When hexagonal ordered Al₀.₅In₀.₅Ni in P6₃/mmc is calculated with r2SCAN+rVV10, the density of electronic states g(E) within roughly 0.2 eV on either side of the Fermi level is 0.421 states/eV per atom.

We ran sX-LDA on orthorhombic YSeI in Pmmn (-2% biaxial strain in the (001) plane) and found that its calculated bandgap energy is 2.5 eV.

We ran hybrid DFT (HSE06) on monoclinic Ga₂Al₂Te₃S₃ in Cm and found that its calculated direct gap E_g,dir is 1.734 eV.

When cubic ZnCu₇ in Fm3̄m is calculated with MS2 (remark: doubtful: it includes the strain energy of another functional's geometry), the ΔH_f is 0.0 eV atom⁻¹.

When rhombohedral Ga₂Al₂BAs₅ in R3m is calculated with hybrid DFT (HSE06), the average volume per atom is 21 Å3/atom.

We ran PET-OMat-S (machine-learned potential) on orthorhombic Mn₅Si in Cmmm and found that its average volume per atom is 11 Å3/atom.

When tetragonal BaMgGaSn₂ in I4̄m2 is calculated with DFT (r2SCAN), the c-axis resistivity–mean free path product is 12.29 10⁻¹⁶ Ω m².

We ran r2SCAN+SOC on Sc2PBi in P63/mmc and found that its ΔH_f is -1.3 eV atom⁻¹.

When trigonal Ge₃Si₂C in P3m1 (+0.5% biaxial strain in the (10-10) plane) is calculated with SG4, the average volume per atom is 18 Å3/atom.

When rhombohedral AgSn₂Sb in R3m is calculated with DFT (PBEsol) (remark: without LO-TO splitting), the highest-frequency Γ mode without LO–TO splitting is 137 cm^-1.

When rhombohedral BaCaBiAsO₆ in R3 is calculated with hybrid DFT (HSE06), the calculated direct gap E_g,dir is 3.774 eV and the hole conductivity effective mass (directional harmonic mean) is 0.988 m₀.

We ran DFT (r2SCAN) on W5Mo4 in C2/m (remark: without LO-TO splitting) and found that its highest-frequency Γ mode without LO–TO splitting is 270 cm^-1.

When hexagonal HfPtSi in P6̄2m is calculated with DFT (PBEsol), the arithmetic mean of the Voigt and Reuss shear moduli is 91.39 GPa, the VRH Young's modulus is 238.8 GPa, the total-energy difference E − E_Pnma is 59.14 meV atom⁻¹, the Poisson's ratio from the Hill-averaged bulk and shear moduli is 0.306, the polycrystalline longitudinal elastic wave velocity v_l is 4.827 km s⁻¹ and the polycrystalline transverse sound velocity is 2.551 km s⁻¹.

We ran DD-RSH-CAM on cubic PdAl₂F₆ in Fm3̄m and found that its calculated direct gap E_g,dir is 2.682 eV.

When BaAu2GaGe in I-4m2 (-1.5% biaxial strain in the (110) plane) is calculated with r2SCAN+SOC, the density of electronic states g(E) within roughly 0.2 eV on either side of the Fermi level is 0.427 states/eV per atom, the E(ε) − E(0) is 2.258 meV atom⁻¹ and the average in-plane normal stress (+ tensile, − compressive) is -1.049 GPa.

We ran r2SCAN+D4 on In3Ga5P2As6 in R3m (at 2 GPa) and found that its average volume per atom is 23 Å3/atom.